DFT results

[r²SCAN] Y3Fe7Ni2 (R-3m): ΔHf = -0.05 eV atom⁻¹
[r²SCAN+rVV10] Tl2Cd3(CN2)4 (C2/m): ΔHf = -0.01 eV atom⁻¹
[r²SCAN] ZrNi2Zn (Fm-3m): ΔHf = -0.39 eV atom⁻¹
[HSE] MgCuAs (Pnma): ΔHf = -0.47 eV atom⁻¹
[r²SCAN] wurtzite LaN: ΔHf = -1.47 eV atom⁻¹; vs experiment: LaN (Fm-3m): formation enthalpy -301.7 kJ/mol (298 K)
[r²SCAN] CsInSn2Se6 (P1): ΔHf = -0.74 eV atom⁻¹
[r²SCAN+rVV10] KReO2F4 (P-421m): ΔHf = -2.44 eV atom⁻¹
[PBE+U] CoFeO2 (C2/m): ΔHf = -1.33 eV atom⁻¹
[GGA-PBEsol] MoO2 (Pm): ΔHf = -1.86 eV atom⁻¹; vs experiment: MoO2 (P21/c): formation enthalpy -588.9 kJ/mol (298 K)
[r²SCAN+rVV10] HfAsPS2 (P3m1): ΔHf = -1.04 eV atom⁻¹
[r²SCAN+U] LiMnWCl6 (P312): ΔHf = -1.46 eV atom⁻¹
[HSEsol] half-Heusler NaMgP (F-43m): ΔHf = -0.60 eV atom⁻¹